Computed values

We ran optB88-vdW on a (001)-oriented surface of orthorhombic MgYRh (Pnma, #62) (12.7 Å thick film) (remark: doubtful: it includes the strain energy of another functional's geometry) and found that its surface energy is 1.32 J/m². We ran PET-OMat-S (machine-learned potential) on a (001)-oriented surface of orthorhombic TaCo2B4 (Immm, #71) (12.4 Å thick film) and found that its surface energy is 2.36 J/m². When a (10-10)-oriented surface of trigonal BaMnP2Se8 (P-3, #147) (5.3 Å thick film) is calculated with PBEsol+SOC (remark: doubtful: it includes the strain energy of another functional's geometry), the surface energy is 0.34 J/m². When a (11-20)-oriented surface of hexagonal Zr4AsN2S (P-6m2, #187) (5.1 Å thick film) is calculated with DFT (LDA) (remark: doubtful: it includes the strain energy of another functional's geometry), the surface energy is 1.99 J/m². When a (11-20)-oriented surface of rhombohedral CsO3Br (R3m, #160) (16.1 Å thick film) is calculated with DFT-PBEsol, the surface energy is 0.17 J/m². When a (11-20)-oriented surface of trigonal MgIn6Sn2 (P-3m1, #164) (5.2 Å thick film) is calculated with DFT (r2SCAN), the surface energy is 0.39 J/m². We ran PET-OMat-S (machine-learned potential) on the (111) surface of Ni6Zn2C (Fm-3m) (4.2 Å film) and found that its surface energy is 1.74 J/m². We ran DFT-PBEsol on a (100)-oriented surface of orthorhombic PtGeTe (Pca21, #29) (12.5 Å thick film) and found that its surface energy is 1.03 J/m². We ran DFT (r2SCAN) on a (100)-oriented surface of tetragonal Ni2CuAl (I-4m2, #119) (7.1 Å thick film) and found that its surface energy is 2.18 J/m². We ran MACE-MPA-0 (machine-learned potential) on the (110) surface of PtGaGe (F-43m) (8.4 Å film) and found that its surface energy is 0.83 J/m². We ran DFT (r2SCAN) on a (100)-oriented surface of orthorhombic CsK2Au2 (Cmc21, #36) (7.7 Å thick film) and found that its surface energy is 0.18 J/m². We ran PET-OMAD-S (machine-learned potential) on a (010)-oriented surface of monoclinic CdZnSeTe (Cc, #9) (12.9 Å thick film) and found that its surface energy is 0.31 J/m². When a (11-20)-oriented surface of rhombohedral Ag2Cu7 (R-3, #148) (6.8 Å thick film) is calculated with DFT (r2SCAN), the surface energy is 1.42 J/m². When a (010)-oriented surface of monoclinic Au6In2Sn (C2/m, #12) (8.0 Å thick film) is calculated with vdW-DF3-opt1, the surface energy is 0.54 J/m². When a (110)-oriented surface of cubic Ba2AuP (Fm-3m, #225) (16.5 Å thick film) is calculated with optB86b-vdW (remark: doubtful: it includes the strain energy of another functional's geometry), the surface energy is 0.68 J/m². We ran DFT (r2SCAN) on a (001)-oriented surface of monoclinic Ni3Si4 (C2/m, #12) (13.5 Å thick film) and found that its surface energy is 1.65 J/m². When a (11-20)-oriented surface of rhombohedral AgInSeTe (R3m, #160) (4.4 Å thick film) is calculated with hybrid DFT (HSE06) (remark: doubtful: it includes the strain energy of another functional's geometry), the surface energy is 0.08 J/m². We ran LDA+SOC on a (010)-oriented surface of orthorhombic WCoPt (Imm2, #44) (9.2 Å thick film) (remark: doubtful: it includes the strain energy of another functional's geometry) and found that its surface energy is 3.72 J/m². When a (101)-oriented surface of tetragonal Sc2HfIn3 (P4/mmm, #123) (6.1 Å thick film) is calculated with HSE12s (remark: doubtful: it includes the strain energy of another functional's geometry), the surface energy is 1.36 J/m². We ran DFT-PBEsol on a (001)-oriented surface of monoclinic Ag2Zn3Ga2 (C2/m, #12) (13.0 Å thick film) and found that its surface energy is 0.75 J/m². When the (110) surface of TiTaMoAl (P4mm) (11.5 Å film) is calculated with rev-vdW-DF2 (remark: doubtful: it includes the strain energy of another functional's geometry), the surface energy is 2.41 J/m². When the (100) surface of RbO4Br (Pnma) (4.7 Å film) is calculated with DFT (r2SCAN), the surface energy is 0.16 J/m². We ran DFT (r2SCAN) on the (100) surface of Rh2Pt (I4/mmm) (8.1 Å film) and found that its surface energy is 2.48 J/m². We ran DFT (r2SCAN) on a (100)-oriented surface of tetragonal HfNiGe2 (P4/nmm, #129) (9.5 Å thick film) and found that its surface energy is 1.73 J/m².